Simulation summary

| Crystal | Space group | Functional | Theoretical E_g (direct) [eV] |
|---|---|---|---|
| Lu3Au3Sb4 | I-43d | HSE06 | 1.20 |